Simulation summary

With EAM (force field), we obtain for B2 WMo (-4.5% strain applied along the [111] axis) a lowest optical phonon at the zone centre (negative if imaginary) of 182.8 cm⁻¹.
With MACE-MPA-0 (machine-learned potential), we obtain for rhombohedral Ga4NAsSb2 [R3m, no. 160] a lowest optical phonon at the zone centre (negative if imaginary) of 34.32 cm⁻¹.